DFT results

We ran RPBE on r2SCAN geometries on dissolved Au in hexagonal MoP (space group P-6m2) (element-rich limits at μ<sub>i</sub> = μ<sub>i</sub>(pure element) or where a vacancy formation energy reaches zero, other compounds neglected) (remark: the same calculation in r2SCAN missed its lab check) and found that its equilibrium activation energy of diffusion by P vacancies, from its most stable site (Mo-rich) is 3.11 eV and its equilibrium activation energy of diffusion by P vacancies, from its most stable site (P-rich) is 5.49 eV.